Computed values

r²SCAN+rVV10 gives a (110) slab of barium tritelluride (P-421m, #113) (top layer a half-occupied layer of Ba, then Te, from the bulk band edges) an E_vac − E_CBM of 2.32 eV.